Calculated properties

## cubic Rh (space group Fm-3m), atomic hydrogen adsorbed on the (111) surface, H in a mid-terrace fcc site on unreconstructed vicinal (332), coordinated to 3 terrace Rh, close-packed B-type steps (triangular microfacet), terrace width 12.3 Å, one H per 8.0 Å of step
GGA-PBEsol results
remark: converged only to about 0.04 eV
WF shift vs. the pristine surface: 0.01 eV

## hexagonal Ru (space group P6_3/mmc), W solute atom at the (0001) surface, W adsorbed at a terrace hcp site, unreconstructed stepped (01-19) surface with the A step (close-packed, square microfacet), 10.5 Å mean terrace width, A/B steps alternating, 1 W every 8.1 Å along the step direction
GGA-PBEsol results
remark: converged only to about 0.04 eV
WF shift vs. the pristine surface: -0.29 eV

## cubic Co (space group Fm-3m), atomic carbon adsorbed on the (111) surface, C in a mid-terrace hcp site on unreconstructed vicinal (332), coordinated to 3 terrace Co, close-packed B-type steps (triangular microfacet), terrace width 11.3 Å, one C per 7.3 Å of step
GGA-PBEsol results
remark: converged only to about 0.04 eV
WF shift vs. the pristine surface: 0.09 eV

## cubic Cu (space group Fm-3m), Sb solute atom at the (100) surface, (9 -1 1) vicinal without reconstruction, Sb adatoms on 11.4 Å wide terraces separated by steps running along [011], Sb–Sb spacing 7.6 Å parallel to the steps
GGA-PBEsol results
remark: converged only to about 0.04 eV
WF shift vs. the pristine surface: 0.04 eV